Simulation summary

At the transition-state theory on ωB97M(2)//PBE0-D3(BJ) level, the gas-phase reaction WO2Cl2 + NH3 → WO2Cl(NH2) + HCl (remark: not checked against measurements; the barrier from the reactants' complex may be much higher) shows a log10 of the pseudo-first-order rate constant in s⁻¹ at 100 Pa of co-reactant and 200 °C of -4.4, a log10 of the pseudo-first-order rate constant in s⁻¹ at 100 Pa of co-reactant and 300 °C of -3.1 and a log10 of the pseudo-first-order rate constant in s⁻¹ at 100 Pa of co-reactant and 400 °C of -2.2. According to PBEsol, a substitutional Sn dopant in cubic aluminum (Fm3̄m) (remark: this method missed its lab check) has a relaxation volume of 11.1 Å3, a dE_f/dε for biaxial strain in the (111) plane, tension positive of -64 meV/% and a strain coefficient of the formation energy for uniaxial stress along [100], tension positive of -17 meV/%. According to RPBE on rescaled r2SCAN geometries, a suspended (100)-oriented film, 1.33 nm in thickness, of cubic rhodium (Fm3̄m) (thickness of 7 atomic planes) (remark: this method missed its lab check on elements' work functions) has a workfunction ϕ of 4.87 eV. According to PBEsol, an α-In2Se3-type monolayer of In2Se3 in its polar form (the polar form is taken with its fourfold metal below and sixfold above, doped by two symmetric gates, carriers at 300 K, atoms held fixed) (remark: not checked against measurements; rough if the carriers fill a light pocket) has a Fermi-level offset E_F − E_v at a p-type sheet carrier concentration of 10×10¹³ cm⁻² of -40 meV, a Fermi-level offset E_F − E_v at a p-type sheet carrier concentration of 3×10¹³ cm⁻² of 8 meV, a Fermi-level offset E_F − E_v at a p-type sheet carrier concentration of 1×10¹³ cm⁻² of 42 meV, a μ − E_CBM at an areal electron density of 1×10¹³ cm⁻² of 111 meV and a μ − E_CBM at an areal electron density of 3×10¹³ cm⁻² of 321 meV. According to rev-vdW-DF2 on r2SCAN+rVV10 geometries, individual Zr atom on a free-standing 1H-MoS₂ membrane with a hole of one Mo atom and the six S atoms bonded to it (remark: the same calculation in r2SCAN+rVV10 missed its lab check; the saddle is unconfirmed; may not be converged; the empty opening is metastable) has a saddle-point energy for passing through, measured from the free-atom limit of -8.81 eV and a transition-state energy of through-layer migration, adatom on the pristine layer as reference of -5.41 eV. At the r²SCAN level, the nearest metal to an H on metal at an O vacancy holding one H (charge -1; with two electrons trapped on metals) in amorphous InGaZnO4 (cooled at 270 K/ps) (remark: such values missed their lab check; a learned potential made the glass; most sites may ionize in a larger cell; some sites aren't minima in HSE06; some sites include a lasting rearrangement of the glass; most sites are probably less stable than at charge +1) shows a magnitude of the ⁷¹Ga quadrupole coupling constant C_Q, averaged over 13 sites where the metal is Ga of 21.9 MHz, a minimum absolute ⁷¹Ga quadrupolar coupling constant C_Q among 13 sites where that atom is Ga of 7.7 MHz, a largest absolute ⁷¹Ga NQCC (C_Q) across 13 sites where that atom is Ga of 39.0 MHz, a site-to-site variation (1σ) in the magnitude of the ⁷¹Ga nuclear quadrupole coupling constant C_Q among 13 gallium sites of 7.9 MHz, a size of the quadrupole coupling C_Q of ⁷¹Ga (mean over the 9 sites where it's bonded to 3 O and 1 H) of 23.7 MHz and a size of the quadrupole coupling C_Q of ⁷¹Ga (mean over the 3 sites where it's bonded to 4 O and 1 H) of 17.9 MHz. According to rev-vdW-DF2, chlorine adatom layer on the RuAl(110) surface exposing both aluminum and ruthenium (in-plane cell area 1.01 nm²) (remark: not checked against measurements) has a mean energy of formation per adsorbate from Cl₂(g) at 10.9 per nm² of -1.79 eV and a mean energy of formation per adsorbate from Cl₂(g) at 11.8 per nm² of -1.66 eV. According to r2SCAN+rVV10, NF3 adsorbed on Ge(100)-(2×1), with one Cl on each dimer atom (coverage 0.78 per nm², intact) (remark: at best metastable, as a reacted form is lower in r2SCAN+rVV10) has an adsorbate net charge from Bader analysis of -0.02 e and an E_vac(after adsorption) − E_vac(before adsorption) of 0.07 eV.